Computed values

Cu3GeN (Pm-3m) by WC -> energy of formation 0.31 eV per atom